Cd4ZnSTe4 in R3m by PBEsol → lowest Γ-point phonon frequency excluding acoustic modes (imaginary reported as negative) 21.58 cm^-1, average κL at 300 K 3.631 W m⁻¹ K⁻¹, phonon thermal conductivity κph in the plane normal to c at 300 K 3.790 W m⁻¹ K⁻¹, direction-averaged lattice contribution to the thermal conductivity at 300 K with every element isotopically pure 3.682 W m⁻¹ K⁻¹
ZrAl3 in Pm-3m, P = 12 GPa by PBEsol → lowest Γ-point phonon frequency excluding acoustic modes (imaginary reported as negative) 247.8 cm^-1
Zr4CdGa in I422, uniaxial strain ∥ [110]: -2% by r2SCAN → lowest Γ-point phonon frequency excluding acoustic modes (imaginary reported as negative) 85.71 cm^-1
BaCaMo4O8 in Amm2, +3.6% uniaxial strain along [001], other dimensions held by PBEsol → lowest Γ-point phonon frequency excluding acoustic modes (imaginary reported as negative) 81.36 cm^-1
half-Heusler NbIrGe in F-43m by optB88-vdW → lowest Γ-point phonon frequency excluding acoustic modes (imaginary reported as negative) 189.9 cm^-1
KI2 in C2/m by PBEsol → lowest Γ-point phonon frequency excluding acoustic modes (imaginary reported as negative) 13.48 cm^-1, orientationally averaged electronic relative permittivity εr,∞ 4.578, long-wavelength index of refraction (isotropic average) 2.140
AgGa2AsSe2 in I-4m2 by PET-MAD-S 1.6 (machine-learned potential) → lowest Γ-point phonon frequency excluding acoustic modes (imaginary reported as negative) 39.52 cm^-1, average κL at 300 K 2.357 W m⁻¹ K⁻¹, phonon thermal conductivity κph in the plane normal to c at 300 K 2.923 W m⁻¹ K⁻¹, direction-averaged lattice contribution to the thermal conductivity at 300 K with every element isotopically pure 2.379 W m⁻¹ K⁻¹
HfZrTa2Si2 in I4mm by r2SCAN → lowest Γ-point phonon frequency excluding acoustic modes (imaginary reported as negative) 110.7 cm^-1